First-principles data

According to rev-vdW-DF2//r2SCAN+rVV10, the etch step (*Ge)GeCl3 + H(g) → *Ge• + GeHCl3(g) (H• breaking the last Ge-Ge back bond) on (111) surface of germanium with one H atop every top-layer Ge atom (1.25 nm² slab cell) (remark: not checked against measurements) has an energy of adsorption before the reaction step (negative if bound) of -0.04 eV and a ΔE_rxn (separated reactants → separated products, most favourable site found) of -0.76 eV.
According to HSE06 on r2SCAN geometries, an O atom (bonded to 1 In and 2 Ga; 3.71 Å from the defect) at an O vacancy (charge +2; the missing O was bonded to 1 In and 2 Ga; nearest metals In at 2.0 Å, Ga at 2.3 Å, Ga at 2.5 Å, Ga at 3.5 Å and Ga at 3.7 Å) in amorphous oxide with a metal composition of In:Ga:Zn = 2:3:1 (remark: such values missed their lab check; a learned potential made the glass; includes a lasting rearrangement of the glass) has a ¹⁷O quadrupolar coupling constant C_Q of 5.33 MHz.
According to rev-vdW-DF2, the band of the antisymmetric Mo-O stretch of O bonded to Mo (one mode per cell) at the reacting site before the step O-H* + O-MoO2Cl* → (O)2MoO2* + HCl (earlier: MoO2Cl2 binds at O-H and loses Cl as HCl) on Si(100)-2×1 saturated with one OH and one H per dimer (OH groups aligned on one side of the row) (1.2 nm² per periodic cell) has an ω_harm of 930 1/cm.
According to HSE06-D3(BJ) on r2SCAN+rVV10 geometries, one S atom on free-standing graphene with a six-atom hole (one ring) whose 6 rim atoms are replaced by O (remark: r2SCAN+rVV10 missed the one such barrier measured; partly strain, at r2SCAN+rVV10's lattice constant) has a transmission transition-state energy referenced to the adsorbed atom on the undefected layer of 0.59 eV.
According to r2SCAN on r2SCAN+rVV10 geometries, one H2O molecule in vitreous Y2Si2O7 (remark: not checked against measurements; a learned potential made the glass; for the intact gas, which may also react with the glass; in some cells the gas reacts beyond the saddle, or a lower path may be missing, or what the saddle joins is unconfirmed, or the barrier is only a lower bound for its path, or one of the path's saddles is unconfirmed, so the barrier may be too low, or the top is approximate, as no saddle converged) has a median percolation barrier for permeation through 5 glass cells, each measured from the free gas of 1.46 eV and a median diffusion barrier over 5 cells (highest point on the lowest-barrier path through the glass, relative to the lowest-energy site) of 2.34 eV.
At the DD-PBE0 on HSE06 geometries level, Cu on Hf's site in HfSiO4 (space group I41/amd) (charge +1, spin 2, about C1 symmetry, nucleus: O with 1 Si at 1.62 Å, 1 Cu at 2.06 Å and 1 Hf at 2.17 Å, 2.06 Å from the atom with the most spin) (remark: a lower, rearranged state exists) shows an isotropic ¹⁷O hyperfine constant A_iso of -12.7 MHz, an anisotropic ¹⁷O hyperfine coupling constant b (A∥ = a + 2b) of -7.50 MHz, an oxygen-17 quadrupole coupling constant (QCC) of 5.04 MHz and a N↑ − N↓ in the atom's Voronoi cell of 0.169 electrons.
According to r2SCAN, an O atom (bonded to 2 In and 1 Ga; 2.64 Å from the defect) at an O vacancy with one H 2.9 Å away (charge -1; as H on metal; the missing O was bonded to 2 In, 1 Ga and 1 Zn; the metals nearest to the vacant site are Ga at 1.4 Å, In at 2.0 Å, In at 2.2 Å, Zn at 2.4 Å and Ga at 3.2 Å) in amorphous oxide with a metal composition of In:Ga:Zn = 3:1:1 (remark: not checked against measurements; a learned potential made the glass; the structure isn't a minimum in HSE06; it may ionize in a larger cell; metals trap two of the electrons, and in HSE06 such forms are almost never as stable as charge +1; without the cell's charged background, about 0.2 eV higher per unit of positive charge; with the core hole its sign may differ) has an initial-state chemical shift of the O 1s binding energy from its mean in the defect-free film of -0.29 eV and an O 1s binding energy shift in the initial-state approximation, relative to the same atom without the defect of -0.38 eV.
According to LAK ΔSCF on r2SCAN geometries, an O atom (of a hydroxyl; neighbours Zn at 2.09 Å (which has 5 O), In at 2.21 Å (6 O), In at 2.39 Å (6 O); H at 0.972 Å; 0.97 Å from the defect) at interstitial H (charge -1; as a hydroxyl; nearest metals In at 2.5 Å, In at 2.6 Å, Zn at 2.6 Å, Zn at 2.7 Å and Zn at 2.7 Å) in amorphous oxide with a metal composition of In:Ga:Zn = 3:1:2 (remark: a learned potential made the glass; metals trap two of the electrons, and in HSE06 such forms are almost never as stable as charge +1; includes a lasting rearrangement of the glass; without the cell's charged background, about 0.2 eV higher per unit of positive charge) has an O 1s core-level binding energy shift relative to the O average in the defect-free film of 1.53 eV.
At the HSE06 level, the Si_C–H_i center in 4H-SiC (quasi-cubic (k) C site, total magnetic moment 1 μB for q = 0 and 0 μB for q = -1, metastable configuration for q = 0) (remark: one charge is never the lowest (negative U); such values missed their lab check) shows a Franck–Condon relaxation energy in charge state 0 after a vertical transition from charge state -1 of 0.31 eV, an electron–phonon coupling strength (Huang–Rhys factor) in charge state 0, from the geometry of charge state -1 of 4.9, an effective vibrational energy ħΩ of the charge 0 state along the 0/-1 configuration coordinate of 54 meV, a Franck–Condon relaxation energy in charge state -1 after a vertical transition from charge state 0 of 0.35 eV, an electron–phonon coupling strength (Huang–Rhys factor) in charge state -1, from the geometry of charge state 0 of 5.1 and an effective vibrational energy ħΩ of the charge -1 state along the 0/-1 configuration coordinate of 59 meV.
According to r2SCAN+rVV10//rev-vdW-DF2, the reaction CH3OH* → CH3O* + H* on Ru(10-15) precovered with 1.8 (EtCp) per nm² (1.69 nm² cell) (remark: not checked against measurements) has a ΔE_rxn (species adsorbed separately) of -1.17 eV.
According to RPBE//r2SCAN+rVV10, the reaction SiMe3(NMe2) → SiMe3* + NMe2* (dissociative adsorption) on Ir(111) surface, no adsorbates or surface termination groups (in-plane supercell area 1.02 nm²) (remark: not checked against measurements) has a ΔE_rxn from the separated reactants to the product, at the most favourable site found of 0.50 eV.
According to r2SCAN+rVV10, the reaction O-H* + SiH(NMe2)3 → O-SiH(NMe2)2* + HNMe2 (first ligand exchange) on chlorinated α-Al2O3(0001) with surface densities of 5.1 nm⁻² terminal Cl and 5.1 nm⁻² bridging OH (in-plane supercell area 1.37 nm²) has a ZPVE correction to the energy barrier, referenced to an intermediate of -0.06 eV, a ZPE(TS) − ZPE(separated reactants) of -0.01 eV, a zero-point energy correction to the adsorption energy before reaction of 0.00 eV and a difference in zero-point energy between the separated products and the separated reactants (products minus reactants) of -0.02 eV.